Calculated properties

With HSE06, we obtain for B1 hafnium(IV) carbide (+1.5% uniaxial deformation along [110], cell otherwise fixed) (remark: without LO-TO splitting) a top zone-centre optical mode of 424 1/cm.
With PBEsol, we obtain for Sc2AlF9 (P-3m1) (-2.4% biaxial strain in (0001), no Poisson relaxation) a minimum optical phonon frequency ω_min at the Γ point (imaginary modes negative) of -59.51 1/cm, a mean high-frequency relative permittivity of 2.169, a direction-averaged n(0) of 1.473 and a double refraction (n_e − n_o) of 0.010.
With SevenNet-0 (machine-learned potential), we obtain for BaCaBeSb2 (Cmc21) (remark: without LO-TO splitting) a top zone-centre optical mode of 326 1/cm.
With optPBE-vdW, we obtain for Ba2Al3Si (P-6m2) (in the unit cell of Ba2Ga3Si) a DOS near E_F (about ±0.2 eV) of 0.722 states/eV per atom.
With PET-MAD-S 1.6 (machine-learned potential), we obtain for ZnTlAlSe3Te (P1) (-1% biaxial strain in the (001) plane) (remark: without LO-TO splitting) a top zone-centre optical mode of 350 1/cm.
With HISS, we obtain for Y3Pt2Zn (P4/mmm) (on the lattice of Y3Co2Zn) a DOS near E_F (about ±0.2 eV) of 0.503 states/eV per atom.
Calculations on B19 NbPt with PBEsol (remark: without LO-TO splitting) yield a top zone-centre optical mode of 213 1/cm.
Calculations on AgRhCuSi (F-43m) (in the unit cell of IrRhCuSi) with r²SCAN yield an avg. NN distance r_NN of 2.537 angstrom and a mean Ag-site bond distance (CN = 8) of 2.537 angstrom.
With LDA, we obtain for TaNi5 (F-43m) an atomic volume of 11.1 Å³/atom.
With r2SCAN+D3(BJ), we obtain for Be2PbZnTe4 (P3m1) an E_f of -0.34 eV per atom.
With PBEsol, we obtain for GdCuOSe (P4/nmm) (+2.25% uniaxial strain along [100], other dimensions held) a net magnetic moment μ of 1.75 μB per atom.
Calculations on AlB3P2As2 (P3m1) with HSEsol yield a K_0 of 128 GPa.
With HSE06, we obtain for GaAlPN (P3m1) a calculated energy band gap of 0.00 eV.
With B3PW91, we obtain for SiSn (P-6m2) ((0001) biaxial strain, ε = -0.8%) a calculated lowest direct band-gap energy E_dir of 1.198 eV, an E_strained − E_unstrained of 1.892 meV per atom and a ⟨σ_∥⟩ (tension positive) of -1.304 GPa.
Calculations on LaPd2Pt2Ag (Imm2) (on the lattice of SrPd2Pt2Ag) with r²SCAN yield a minimum optical phonon frequency ω_min at the Γ point (imaginary modes negative) of 60.11 1/cm.
Calculations on Mg2Hg4SeS5 (Cm) with r²SCAN yield a harmonic average of the effective mass of holes over crystal directions of 0.280 m_e, a Γ-point frequency of the computational cell's topmost phonon branch of 342.4 1/cm and a formation energy referenced to the Imm2 phases of MgHg2S3 and MgHg2Se3 of 7.218 meV per atom.
Calculations on MgBe2SeS2 (Cc) (-2.4% uniaxial strain along [001]) with SG4 yield an E_strained − E_unstrained of 2.979 meV per atom and a uniaxial stress (tension positive) of -2.217 GPa.
With HSE06+D3(BJ), we obtain for HfZrSnS6 (P312) a C13 of 13.27 GPa, a C33 of 47.64 GPa, a C44 of 12.90 GPa and a Voigt-Reuss-Hill Poisson ratio ν_VRH of 0.242.
Calculations on Pt2AgAu (P2/m) (+2% biaxial strain in (001), no Poisson relaxation) with r²SCAN yield an avg. NN distance r_NN of 2.859 angstrom, a minimum first-shell coordination distance d_min of Ag of 2.859 angstrom and a maximum first-shell Ag–neighbour separation r_max of 2.896 angstrom.
Calculations on CuPt-ordered InGaP2 (R3m) (+1% biaxial strain in the (10-10) plane) with PBEsol yield an E_strained − E_unstrained of 1.835 meV per atom and a ⟨σ_∥⟩ (tension positive) of 1.437 GPa.
Calculations on LuFeNO (P4/mmm) with r²SCAN yield a minimum optical phonon frequency ω_min at the Γ point (imaginary modes negative) of 70.42 1/cm.
Calculations on IrPt2Ag (Pmmm) with PET-OMat-S (machine-learned potential) yield a Hill shear modulus of 69.12 GPa, an aggregate Young's modulus Y (VRH) of 186.1 GPa, a Voigt-Reuss-Hill Poisson ratio ν_VRH of 0.346, a polycrystalline longitudinal sound velocity of 4.020 km/s, a polycrystalline shear wave velocity of 1.949 km/s and a Debye characteristic temperature from elastic data of 260.1 K.
Calculations on CaCu2SiTe4 (I-42m) with HSEsol (remark: without LO-TO splitting) yield a top zone-centre optical mode of 378 1/cm.
With MACE-MPA-0 (machine-learned potential), we obtain for Ba2Au (I4/mmm) an E_f of -0.49 eV per atom.